Calculated properties

| formula | symmetry | system | observed | theory | remark | result |
|---|---|---|---|---|---|---|
| MnCoPd3Ni3 | P-4m2 | -0.5% isotropic strain within the (001) plane | - | GGA-PBEsol | - | magnetic moment 1.05 μB/atom |
| TaNb4P5 | P-6m2 | -2% biaxial strain in the (0001) plane | - | GGA-PBEsol | - | εzz (z normal to the (0001) plane) 1.544 % |
| Cs2LiSbBr6 | P4/mmm | - | - | GGA-PBE | doubtful: it includes the strain energy of another functional's geometry | formation energy -1.36 eV atom⁻¹ |
| NaLiTa2O6 | R3 | - | - | DFT-LDA | doubtful: it includes the strain energy of another functional's geometry | formation energy -3.08 eV atom⁻¹ |
| Mn2RhGa | P4/mmm | - | - | GGA-PBE | doubtful: it includes the strain energy of another functional's geometry | formation energy -0.13 eV atom⁻¹ |
| 21R-SiC | - | +2.4% isotropic strain within the (0001) plane | unstrained SiC (3C, F-43m): smallest direct gap 6.0 eV (298 K) | GGA-PBE | - | calculated minimum direct band gap 2.894 eV |
| SnWO5 | I4mm | - | - | r²SCAN | - | CBM effective mass 1.34 m_e |
| Ti2Rh | I4/mcm | - | Ti2Rh (phase not stated): density 6.76 g/cm³ | r²SCAN | - | density 6.656 g/cc; mean nearest-neighbour distance 2.625 angstrom; a 6.038 angstrom; lattice parameter c 5.437 angstrom; average distance from the Ti site to its 15 nearest neighbors 3.051 angstrom |
| ErGa2 | P6/mmm | -1% isotropic strain within the (10-10) plane | - | SCAN | - | average DOS within approximately ±0.2 eV of the Fermi level 0.756 states/eV per atom; Fermi-surface average of vF 3.670 10⁵ m/s; spin polarisation near the Fermi level -54.39 %; largest local magnetic moment (spin contribution) 2.993 μB |
| InAuAl2P4 | Pmm2 | same cell size and shape as InGaAl2P4 | - | r²SCAN | - | average DOS within approximately ±0.2 eV of the Fermi level 0.491 states/eV per atom |
| SrHfC3N6 | R3 | - | - | PET-OMAD-S (machine-learned potential) | - | second-order elastic constant C44 23.73 GPa; Voigt-Reuss-Hill Poisson ratio ν_VRH 0.274; polycrystalline longitudinal elastic wave velocity vl 4.101 km/s; S-wave velocity of the polycrystalline material 2.288 km/s; θD^el 301.4 K |
| BaCr2As2 | I4/mmm | - | - | GGA-PBE | not the ground state | volume per atom 22.0 A^3/atom |
| CuAu-ordered AlGaAs2 | P-4m2 | - | - | PET-OMat-S (machine-learned potential) | - | volume per atom 23.7 A^3/atom |
| MgHgCd3S5 | R3m | - | - | r²SCAN | - | CBM effective mass 0.15 m_e |
| V3Sn2O9 | Cc | - | - | r²SCAN | - | largest local magnetic moment (spin contribution) 1.020 μB |
| Ti2SnO6 | C222 | - | - | rigid-ion Morse (force field) | - | lowest ω_opt(Γ) (< 0 if imaginary) 19.38 cm-1 |
| ordered ZnS0.875Se0.125 | P3m1 | - | - | Stillinger-Weber (force field) | - | volume per atom 20.2 A^3/atom |
| NaCuClI | P4/mmm | - | - | GGA-PBE | - | average DOS within approximately ±0.2 eV of the Fermi level 0.082 states/eV per atom |
| V2WMoTe8 | Pmm2 | +1.5% biaxial strain in the (010) plane, other dimensions held | - | rev-vdW-DF2 | - | ⟨σ∥⟩ (tension positive) 2.083 GPa |
| ordered In0.5Ga0.5Se | P-6m2 | - | - | HSEsol | - | calculated energy gap 1.06 eV |
| SrTi2B2O7 | R32 | under uniaxial strain of +1.5% in the [11-20] direction | - | PET-OMat-S (machine-learned potential) | - | volume per atom 16.2 A^3/atom |
| IrCo2Ni | R-3m | - | - | GGA-PBEsol | not the ground state | average DOS within approximately ±0.2 eV of the Fermi level 1.355 states/eV per atom; Fermi-surface average of vF 2.782 10⁵ m/s; spin polarisation near the Fermi level -50.44 %; largest local magnetic moment (spin contribution) 1.860 μB |
| Ta3Mo3N4 | P4mm | - | - | GGA-PBE | - | average DOS within approximately ±0.2 eV of the Fermi level 0.316 states/eV per atom |
| Mn2OSe | R-3m | - | - | GGA-PBEsol | - | largest local magnetic moment (spin contribution) 3.972 μB |